Calculated properties

Ta2TiVC4 in P2/m, +1% biaxial strain in the (001) plane by GGA-PBEsol -> lattice parameter a 5.332 Å, b lattice parameter 3.103 Å, lattice parameter c 5.296 Å, volumetric mass density 10.25 g cm⁻³, nearest-neighbor distance averaged over all atoms 2.159 Å, distance from carbon to the closest atom in its first coordination shell 2.143 Å